a free-standing (100) film of 8 cation layers cut from tetragonal (P42/nmc) ZrO2, indexed on a 3.6 × 3.6 × 5.2 Å cell, with 2 H2O taken up on each face per 37 Å² cell
functional: PBEsol on r2SCAN+rVV10 geometries
remark: the same calculation in r2SCAN+rVV10 missed its lab check
surface energy (mean of both faces, relative to the crystal and free H2O at 0 K): 0.1 J/m²

(2 1 1)-oriented NiAl surface (space group Pm-3m)
functional: rev-vdW-DF2
remark: not checked against measurements
surface energy: 2.1 J/m²

(2 0 1)-oriented RhSi surface (space group Pnma), outer planes as cut: Si/Si/Rh/RhSi at depths of 0.0/0.4/0.7/1.0 Å, axes: 5.6 × 3.1 × 6.4 Å
functional: optB88-vdW//rev-vdW-DF2
remark: not checked against measurements
surface energy (at mid-range chemical potentials): 2.3 J/m²

free-standing (-101) slab of monoclinic (P21/c) HfO$_{2}$ with 8 cation layers, with 1 × (O replaced by 2 Cl) on each face per 35 Å² cell
functional: PBEsol on r2SCAN+rVV10 geometries
remark: not checked against measurements
surface energy (mean of both faces, relative to the crystal and free HCl and H2O at 0 K): 0.5 J/m²
energy relative to the bulk monoclinic (P21/c) phase and free HCl and H2O at 0 K: 144.6 meV per cation
energy change from the bare film (per O replaced by 2 Cl, taking up HCl and giving off H2O, negative if favorable): -2.081 eV
magnitude of the difference between its faces' vacuum levels: 0.00 eV

(1 1 0)-oriented IrSi surface (space group Pnma), outer planes as cut: Si/Ir2/Si/Si at depths of 0.0/0.5/1.0/1.4 Å, axes: 5.6 × 3.3 × 6.3 Å
functional: RPBE//rev-vdW-DF2
remark: not checked against measurements
surface energy: 1.9 J/m²

free-standing (001) slab of tetragonal (P42/nmc) Hf$_{0.5}$Zr$_{0.5}$O$_{2}$ with 3 cation layers, indexed on a 3.6 × 3.6 × 5.2 Å cell, Hf and Zr in alternate planes, bare
functional: LDA on r2SCAN+rVV10 geometries
remark: not checked against measurements
surface energy (mean of both faces): 1.6 J/m²
energy relative to the bulk monoclinic (P21/c) phase: 962.5 meV per cation
energy of the crystal that it was cut from relative to the bulk monoclinic (P21/c) phase: 84.5 meV per cation
magnitude of the difference between its faces' vacuum levels: 0.01 eV

a free-standing (11-20) film of 6 cation layers cut from α (corundum, R-3c) Al2O3, indexed on a 4.8 × 4.8 × 13.0 Å cell, with 2 NH3 taken up on each face per 36 Å² cell
functional: r2SCAN+rVV10
remark: not checked against measurements
surface energy (mean of both faces, relative to the crystal and free NH3 at 0 K): 0.9 J/m²
energy relative to the bulk α (corundum, R-3c) phase and free NH3 at 0 K: 175.3 meV per cation
energy change from the bare film (per NH3 taken up, negative if favorable): -1.759 eV

(10-13)-oriented VSi$_{2}$ surface (space group P6$_{2}$22), outer planes as cut: Si2/V/Si2/Si at depths of 0.0/0.3/0.6/0.9 Å
functional: RPBE//rev-vdW-DF2
remark: not checked against measurements
surface energy (at mid-range chemical potentials): 2.1 J/m²